DFT results

rev-vdW-DF2 gives CHNH adsorbed on Mo(110) a shortest adsorbate-to-substrate C–Mo bond distance of 2.16 Å, a shortest adsorbate-to-substrate N–Mo bond distance of 2.17 Å, a C–H bond distance in the adsorbate of 1.10 Å, a C–N bond distance in the adsorbate of 1.41 Å and a N–H bond distance in the adsorbate of 1.03 Å.